Calculated properties

With PBEsol ΔSCF on r2SCAN+rVV10 geometries, we obtain for a surface Ta atom (bonded to 5 N, and to O of the adsorbate; 0.5 Å below the adsorbate-free surface's top heavy atom) beside reacted SOCl2 (split into OS (on Ta) and 2 × Cl (on Ta)) on clean, distorted cubic TaN(100) surface (at a coverage of 0.65/nm²) (remark: its lab check passed, but had no case like this; the thin slab distorts; the surface is metastable, as it has a lower form; the slab is probably too thin, so it may be 0.4 eV off; its calibration, in a metal, may not carry over; other products may be lower) a binding energy of the Ta 4f7/2 photoemission line (zero at the Fermi level, calibrated using one measured line) of 23.88 eV.
Calculations on the gas-phase ion-pair formation e⁻ + Fe(acac)3 → Fe(acac)2⁺ + acac⁻ + e⁻ (acac: acetylacetonato) with r2SCAN-D4//ωB97X-D3(BJ) (remark: not checked against measurements) yield a thermochemical threshold at 0 K of 6.11 eV.
Calculations on a vacant O site near the interface of orthorhombic-phase HfO₂(100) on amorphous SiO₂ (1.8 Å into the orthorhombic HfO2 from interface 1, total charge 0, reaction: the O vacancy + H2 → 2 H on its cations) with r2SCAN+rVV10 (remark: one path at one site in one model; an end point may not be fully relaxed; more than one step, with one saddle converged; the path dips below its end; not checked against measurements) yield an ETS − EFS of 1.55 eV.
Calculations on the band of the symmetric N-C stretch of CH3 bonded to N (one mode per cell) at the reacting site after the step SiMe3(NMe2) → SiMe3* + NMe2* on bare Ge(100), with buckled dimers (p(2×2)) (1.3 nm² cell) with r2SCAN+rVV10 (remark: not checked against measurements; the product may have lower forms) yield a per-cell infrared absorption intensity for light polarized normal to the surface of 15 km/mol.
Calculations on a coherent, periodic (110) multilayer of perovskite-phase SrTiO₃ and SrZrO₃ (layer thicknesses of 3 and 1 cation planes, no external stress, P21 phase, pseudocubic a ≤ b) with DFT-PBEsol (remark: not checked against measurements) yield a unit cell parameter a of 3.916 angstrom, a cell length b of 3.962 angstrom, a cell length c of 3.974 angstrom, a volume per formula unit of 61.66 Å^3, a mean octahedron–anion–octahedron bond angle of 165.8 degrees and a maximum deviation of the cell angles from 90° of 0.1 degrees.
With DFT-r2SCAN, we obtain for vacancy-mediated Zr diffusion in RhAl (Pm-3m) (substitutional on the Rh site, paired with a Rh vacancy, chemical potentials limited by the elemental phases or spontaneous vacancy formation, competing compounds neglected) (remark: this method missed its lab check; may not be converged with the cell's size; an upper bound; diffusion in real samples may be far faster) a diffusion activation energy at the equilibrium vacancy concentration under Rh-rich conditions of 5.30 eV and a diffusion activation energy at the equilibrium vacancy concentration under Al-rich conditions of 3.52 eV.
Calculations on the etch step (*O)3SiF + COF2(g) → (*O)2SiF2 + *OCOF (COF2 breaking the Si-O back bond) on amorphous SiO₂ slab carrying 4.1 F atoms per nm² of surface (site: Si, initial bonds: F 1.56 Å, O 1.61 Å, O 1.62 Å, O 1.64 Å, bond broken: 1.64 Å, cell area: 1.45 nm²) with r2SCAN+rVV10 (remark: one patch of a glass that a learned potential made; one site of one small amorphous model; the surface is metastable, as it has a lower form; charges from the smooth valence density) yield a Bader charge QB (reacting O, TS) of -1.40 e, a Bader charge QB (reacting Si, TS) of 3.28 e, a Bader charge QB (reacting C, TS) of 2.24 e and a Bader charge QB (reacting F, TS) of -0.67 e.
With r2SCAN molecular dynamics, we obtain for the recoil ejection of F from the surface of fluorinated α-Al2O3(0001), with 15.3 bridging F per nm² (kick 25° from the outward normal at a random open azimuth to the F atom, which has 2 F-Al bonds to the surface and is outermost, 1.37 nm² cell at 0 K, one trajectory after a recoil of 9.549 eV) a ΔE_pot at 6.6 fs of 1.80 eV, a ΔE_pot at 13.12 fs of 3.88 eV, a ΔE_pot at 20.9 fs of 5.43 eV, a ΔE_pot at 30.24 fs of 6.59 eV, a ΔE_pot at 41.29 fs of 7.28 eV and a ΔE_pot at 53.9 fs of 7.65 eV.
Calculations on the Cuᵢ–Zr_Hf center in monoclinic HfO₂ (charge +2, spin 1/2, about C1 symmetry, nucleus: O with 1 Cu at 1.91 Å and 3 Hf at 2.15 to 2.21 Å, 1.91 Å from the atom with the most spin) with DFT-HSE06 yield a ¹⁷O principal hyperfine coupling constant (smallest in magnitude) of -23.2 MHz, a ¹⁷O A-tensor eigenvalue of intermediate magnitude of -23.5 MHz, a largest-magnitude principal value of the ¹⁷O hyperfine tensor of -72.1 MHz and a core-polarization contribution to the ¹⁷O isotropic hyperfine coupling constant of 12.9 MHz.
Calculations on the second transition state in the aqueous cleavage of the In-O bond of [In(OH)3-OSi(OH)3]⁻ (a cluster model of a silicate of In) by HF (3 further explicit waters, etchant at 1 mol/L, a path on which the metal first binds the new group; at this point: 2 H transfers) with ωB97M-V/SMD//B3LYP-D4 yield a bond order (Wiberg) of the In–O linkage to the departing fragment of 0.25.
Calculations on a shorted MFM stack of RuAl(110)/o-Hf₀.₅Zr₀.₅O₂(001) (Pca21)/RuAl(110) (8 cation planes thick, ordered alloy, CsCl-type RuAl strained to fit the film, abrupt single-domain model, polarization counted from cubic fluorite, with 1/2 O removed and 1/2 N added for each outermost cation at its top interface, polarized toward the top interface) with PBEsol with a finer k-mesh on r2SCAN+rVV10 geometries (remark: not checked against measurements; includes any change in the interface's reconstruction) yield an energy change from the stoichiometric interface (relative to O2 and N2 at 0 K, uncorrected) of 2.25 eV per O replaced.
Calculations on Hf₀.₅Zr₀.₅O₂ in the tetragonal P42/nmc structure with Eu replacing 12.5% of the cations, charge-balanced by vacancies on 3.12% of the O sites (cell and ions relaxed to zero stress, single Hf₁₄Zr₁₄Eu₄O₆₂ SQS cell) with r2SCAN+rVV10 (remark: the tetragonal cell is distorted, and is tetragonal only on average; nearer to cubic than to tetragonal) yield a ρ of 8.226 g/cm³ and an effective infrared-active mode frequency of 252 cm^-1.
With optB88-vdW on rev-vdW-DF2 geometries, we obtain for an ordered monolayer of the alcohol C12H26O (R-OH → RO* + ½ H2, R = dodecyl) on bare Al(111) (4.15 molecules per nm², 2 per cell) (remark: not checked against measurements; noisy by about 0.05 eV) a bare-substrate work function of 4.21 eV.
Calculations on the reaction Co(EtCp)2* → Co(EtCp)* + (EtCp)* on Si-terminated CoSi2(111) precovered with 4.7 I per nm² (1.49 nm² cell) with harmonic transition-state theory on optB88-vdW//rev-vdW-DF2 (remark: the same calculation in rev-vdW-DF2 missed its lab check on clean surfaces' barriers; includes a transfer of charge that depends on the cell, and is probably overstated; DFT didn't follow the whole path; may be too fast, as any rise to the separated fragments isn't counted) yield a decadic logarithm of the forward rate coefficient in s⁻¹ at 200 °C of -11.2, a decadic logarithm of the forward rate coefficient in s⁻¹ at 300 °C of -6.9 and a decadic logarithm of the forward rate coefficient in s⁻¹ at 400 °C of -3.8.
Calculations on near-interface oxygen vacancy in a-La₂O₃/a-HfO₂ (distance to interface 2 = 0.4 Å, in a-HfO₂, nearest neighbors 3 × Hf, 1 × La) with TASK (remark: one site in one model; a metastable level in HSE06; not converged with the cell's size; the same calculation in HSE06 missed its lab check) yield a +1/0 CTL referenced to the VBM of amorphous La₂O₃ of 2.96 eV.
Calculations on the reaction Si3H8(g) → SiH(SiH3)2* + H* (dissociative adsorption; SiH(SiH3)2 goes to the Sn atom and H to the Ge atom) at neighbouring atoms of two dimers in one row (bare Ge and bare Sn) on 2×1-reconstructed clean Ge(001) (surface cell area 2.56 nm²) with r2SCAN+rVV10 (remark: a state with two lone dangling bonds may have a lower, spin-polarized form) yield a Si-Sn bond length of the newly formed bond in the product of 2.58 angstrom and a H-Ge bond length of the newly formed bond in the product of 1.55 angstrom.
Calculations on the Mg_Ga–Ca_Ga center in GaN (lowest formation energy configuration for each q) with DFT-HSE06 (remark: the pair may not be bound; not checked against measurements) yield a relaxation volume in charge state -2 with the Fermi level at the valence band maximum of 14.6 Å^3, a relaxation volume (charge state -2, electron reservoir at the CBM) of 2.4 Å^3, a formation energy shift per percent of tensile biaxial (001) strain, q = -2, at EF = EV of -292 meV/%, a lowest slope of formation energy vs. tensile strain among defect orientations, uniaxial stress along [100], charge -2, Fermi level at the valence band maximum of -100 meV/% and a max ∂E_form/∂ε for [100] uniaxial stress, tension positive, maximum taken over orientations, charge state q = -2, εF = VBM of -99 meV/%.
With rev-vdW-DF2, we obtain for the reaction SiCl₂CH₃* → CH₃* + SiCl₂* on Mo/Si-terminated tetragonal MoSi₂(110) a C-Si bond length in the transition state (breaking bond) of 2.50 angstrom, a ν_imag of the transition state (magnitude, slab frozen) of 180 cm^-1, a Bader charge on the adsorbate in the transition state (net) of -0.59 e and an E_ZPE(TS) − E_ZPE(IS) of -0.02 eV.
With LAK on r2SCAN geometries, we obtain for an O atom (bonded to 1 In and 2 Ga at 1.82 to 2.09 Å) in amorphous In-Ga oxide (In:Ga = 1:1) (defect-free, quenched sample 6) (remark: such values missed their lab check; a learned potential made the glass) a ¹⁷O quadrupole coupling constant (C_Q) of 4.68 MHz.
Calculations on an ordered monolayer of the amine C4H11N (R-NH2 → RNH2*, R = butyl) on clean Ag(111) single-crystal surface with r2SCAN+rVV10 on rev-vdW-DF2 geometries (remark: this kind of calculation missed its lab check; at one density or more, not every molecule is bonded to the surface) yield a grafting density σ with minimum energy per molecule (σ = 3.97, 4.63 or 5.56) of 3.97 molecules/nm².
With DFT-r2SCAN, we obtain for chlorine-doped ZnTe (F-43m) with a dopant concentration of 2.8×10²⁰ atoms/cm³ (1.56% of the tellurium replaced) (ordered neutral dopants, r2SCAN+rVV10 lattice parameters of the pristine host, spin-orbit coupling neglected) (remark: not checked against measurements) a zone-folding-corrected Fermi velocity ratio vF(doped)/vF(undoped band) of 0.98, a Fermi-surface spectral weight of the unfolded band of 96 %, a chlorine admixture in the band at the Fermi energy of 1.1 % and a site-projected band weight at the Fermi surface (replaced atom, before doping) of 0.7 %.
Calculations on S at a regular As–As bond near the interface of Al₂O₃ on In₀.₅Ga₀.₅As(001) with an As-terminated surface (d = 1.2 Å into In₀.₅Ga₀.₅As, interface 1: upper As-term. In₀.₅Ga₀.₅As(001)/Al₂O₃) with TASK (remark: one site in one model; a metastable level in HSE06; the same calculation in HSE06 missed its lab check) yield a thermodynamic charge transition level ε(-1/-2) referenced to the In₀.₅Ga₀.₅As valence band maximum of 0.47 eV.
With harmonic transition-state theory on RPBE//rev-vdW-DF2, we obtain for the step in which adsorbed cyclo[CH₂CH₂CH₂CH₂CH] gives up H to the Si/Ti-terminated TiSi₂(131) surface of the C54 phase (axes a < b < c), leaving cyclo[CH₂CH₂CH₂CHCH]* a decadic logarithm of the forward rate coefficient in s⁻¹ at 200 °C of 9.5, a decadic logarithm of the forward rate coefficient in s⁻¹ at 300 °C of 10.3, a decadic logarithm of the forward rate coefficient in s⁻¹ at 400 °C of 11.0 and a log10 of the reverse rate constant in s⁻¹ at 300 °C, per site at unit coverages of 11.0.
Calculations on a C atom (bonded to 3 H and Si; one of 3 alike) of intact adsorbed SiHMe3 on bare β-Si₃N₄ (0001) surface (at a coverage of 0.67/nm²) with HSE06 ΔSCF on r2SCAN+rVV10 geometries (remark: not checked against measurements; the surface is metastable, as it has a lower form; at best metastable, as a reacted form is lower) yield a core-level C 1s binding-energy shift (relative to C bonded to 3 H and Si in gaseous SiHMe3) of 0.20 eV.
With HSE06-D3(BJ)//r2SCAN+rVV10, we obtain for the etch step (*Si)(*SiH)2SiH + H(g) → Si-H-Si, with the radical bridging the two atoms whose bond has parted (H• breaking the Si-Si chain bond) on Si(110):H (1 H per top Si) (1.25 nm² supercell) (remark: its k-points omit Γ, so the gap may be too wide) a calculated electronic gap of the starting thin slab model, counting surface states of 2.51 eV, a HOMO level of the slab before the etch step (E_vac = 0) of -5.54 eV, a lowest unoccupied level of the slab relative to the vacuum level before reaction of -3.03 eV, a calculated thin-slab band gap including surface states after the reaction step and removal of any gaseous product of 0.88 eV, a vacuum-referenced energy of the slab's highest occupied state after reaction and desorption of any volatile product of -4.04 eV and an E_LUMO of the reacted slab (E_vac = 0, any gas product removed) of -3.16 eV.
With rev-vdW-DF2, we obtain for the reaction MoO2(acac)2(g) + 6 SiH4(g) → Mo(s) + 2 CH2CCHCCH(g) + 6 SiO(g) + 15 H2(g) (acac: acetylacetonate) (remark: this method missed its lab check, putting depositions too far uphill) an electronic contribution to the reaction energy of 16.30 eV, a ΔG at 200 °C with each gas at 1 bar of 4.28 eV, a ΔG at 300 °C with each gas at 1 bar of 2.10 eV and a ΔG at 400 °C with each gas at 1 bar of -0.10 eV.
Calculations on the Sb_Ge–As_Ge center in rutile GeO₂ (P4₂/mnm) (lowest formation energy configuration for each q) with DFT-HSE06 (remark: the pair may not be bound; its two charges lie on unlike sites or axes; not checked against measurements) yield a (0/2+) charge transition level above the VBM of 3.27 eV, a d(ET − EV)/dp, +2/0 level of 33 meV/GPa and a ∂(E_CBM − ε(+2/0))/∂P of 20 meV/GPa.
With r2SCAN+rVV10, we obtain for the Ir_Zn defect in ordered Mg₀.₅Zn₀.₅Se (P-4m2) (ordered alloy) a Q_Bader(Ir), q = +2 of 0.32 e, a Q_Bader(Ir), q = +1 of 0.30 e, a Q_Bader(Ir), q = 0 of 0.26 e and a Q_Bader(Ir), q = -1 of -0.03 e.
Calculations on the aqueous cleavage of the In-P bond of In(OH)2(H2O)-PH2 (a cluster model of InP) by acetic acid (3 further explicit waters, etchant at 1 mol/L, a path on which the metal first binds the new group) with r2SCAN-D4/SMD//B3LYP-D4 (remark: this method missed its lab check; includes the metal's uptake of water; the metal may hold too few waters) yield a ΔG_TS4 relative to the sum of the isolated reactants (In-O scission, T = 25 °C) of -2.4 kJ/mol, a relative Gibbs energy of intermediate 4 with respect to the separated reactants, with the bond intact and a new group other than water on the metal, at 25 °C of -15.9 kJ/mol, a relative free energy ΔG of the In–P bond-breaking transition state TS5 at 25 °C (separated reactants taken as zero) of -7.1 kJ/mol and a ΔGPC relative to isolated reactants (T = 25 °C) of -24.9 kJ/mol.
Calculations on Al on B's site next to a vacancy of N in h-BN (P63/mmc) (at the measured lattice, charge 0, spin 1/2, about C2 symmetry, nucleus: B with 2 N at 1.43 Å, with the most spin, mean of 2 alike) with DD-PBE0 on HSE06 geometries yield an isotropic component of the boron-11 hyperfine interaction of 253 MHz, a ¹¹B anisotropic hyperfine constant b (A∥ = a + 2b) of 21.1 MHz, a CQ(¹¹B) of 3.77 MHz and a spin density integrated over the atom's Voronoi cell of 0.340 electrons.
With DFT-r2SCAN, we obtain for an H atom (neighbours Ga at 1.68 Å (which has 3 O), Ga at 1.69 Å (3 O); nearest O at 2.66 and 2.79 Å) at an O vacancy holding one H (charge +1; as H on metal; the missing O was bonded to 2 Ga and 1 Zn; nearest metals Ga at 1.8 Å, Ga at 1.8 Å, Zn at 2.6 Å, Zn at 3.2 Å and Ga at 3.4 Å) in amorphous In-Ga-Zn oxide (In:Ga:Zn = 1:3:6) (remark: such values missed their lab check, which had only other elements; a learned potential made the glass) a ²H quadrupolar coupling constant (C_Q) of 0.078 MHz and an electric field gradient asymmetry parameter of 0.33.
Calculations on the first transition state for cleavage of the Si-N bond in the silicon nitride cluster model Si(NH₂)F₂-NHSiH₃ by aqueous H₂F₃⁻ (3 further explicit waters, etchant at 1 mol/L, associative path; at this point: Si-F forms and H transfer) with B3LYP-D4/C-PCM yield a Si–N_LG distance (LG: leaving group) of 1.696 angstrom, a magnitude of the imaginary vibrational frequency of 144 cm^-1, a d(Si–F) of the forming bond of 2.471 angstrom and an angle between the forming bond and the leaving-group bond of 82 degrees.